DFT results

Compound	Space group	Method	Remark	Result
rhombohedral PtBr$_{3}$	R-3, #148	optB88-vdW//rev-vdW-DF2	not checked against measurements	heat of formation at 298 K from solid platinum and Br$_{2}$ gas at 1 bar, with harmonic phonons -0.523 eV/atom
C49 ZrSi$_{2}$	-	RPBE//rev-vdW-DF2	-	ΔH$_{f}$(298 K), harmonic approximation -0.635 eV/atom
monoclinic V$_{2}$H	C2/m, #12	RPBE//rev-vdW-DF2	not checked against measurements	heat of formation at 298 K from solid vanadium and H$_{2}$ gas at 1 bar, with harmonic phonons -0.097 eV/atom
rhombohedral Al$_{4}$C$_{3}$	-	RPBE//rev-vdW-DF2	not checked against measurements	ΔH$_{f}$(298 K), harmonic approximation -0.095 eV/atom
monoclinic AlI$_{3}$	P2$_{1}$/c, #14	optB88-vdW//rev-vdW-DF2	not checked against measurements	heat of formation at 298 K from solid aluminum and I2 gas at 1 bar, with harmonic phonons -1.026 eV/atom
trigonal Ta$_{2}$N	P-31m, #162	optB88-vdW//rev-vdW-DF2	not checked against measurements	heat of formation at 298 K from solid tantalum and N$_{2}$ gas at 1 bar, with harmonic phonons -1.003 eV/atom
TaBr5	Pnma	rev-vdW-DF2	not checked against measurements	heat of formation at 298 K from solid tantalum and Br$_{2}$ gas at 1 bar, with harmonic phonons -1.164 eV/atom
β-PtI2	P21/c	rev-vdW-DF2	not checked against measurements	heat of formation at 298 K from solid platinum and I2 gas at 1 bar, with harmonic phonons -0.367 eV/atom